{"compound": "TaNbGe₂", "space_group": "R3̄m", "method": "PBEsol", "N(E) within ~0.2 eV of E_F [states/eV per atom]": 0.648, "average electron speed at the Fermi level [10⁵ m/s]": 4.650}
{"compound": "TaCoAl", "space_group": "Cmmm", "method": "PBE", "N(E) within ~0.2 eV of E_F [states/eV per atom]": 0.783}